Calculated properties

crystal, space group, method, result
Ge2TeSe, "Pmc2_1, orthorhombic", r2SCAN+rVV10, electron density-of-states effective mass 0.56 m0; CB effective density of states at room temperature 1e+19 cm^-3; energy separation to the next conduction band 0.10 eV; hole mass 0.21 m0; effective hole mass for density of states calculations 1.0 m0; effective DOS N_v (T = 300 K) 2.5e+19 cm^-3
VSr3N3, "Cmcm, orthorhombic", r2SCAN meta-GGA, electron density-of-states effective mass 1.4 m0; CB effective density of states at room temperature 4e+19 cm^-3; energy separation to the next conduction band 0.13 eV; hole mass 3.3 m0; effective hole mass for density of states calculations 10 m0; effective DOS N_v (T = 300 K) 8.5e+20 cm^-3
AgLaSrTe3, "P2_1/m, monoclinic", r2SCAN+rVV10, electron density-of-states effective mass 0.75 m0; CB effective density of states at room temperature 1.6e+19 cm^-3; energy separation to the next conduction band 0.43 eV; hole mass 0.82 m0; effective hole mass for density of states calculations 2.4 m0; effective DOS N_v (T = 300 K) 9.3e+19 cm^-3
Cu2O5Se, "C2/c, monoclinic", r2SCAN meta-GGA, electron density-of-states effective mass 1.7 m0; CB effective density of states at room temperature 5.6e+19 cm^-3; splitting between the lowest CB and the next like-spin CB 0.36 eV; hole mass 3.3 m0; effective hole mass for density of states calculations 3.4 m0; effective DOS N_v (T = 300 K) 1.6e+20 cm^-3